First-principles data

GeSi3 (P-4m2), Ce substituting for Si (CeSi), ordered alloy, Wyckoff 2g, site coordination 2 Si + 2 Ge, d_avg = 2.38 Å; r2SCAN meta-GGA (remark: this charge state isn't settled); closest cerium–silicon distance, charge state 0: 2.76 Å; displacement of Ce from the lattice site in charge state 0: 1.03 Å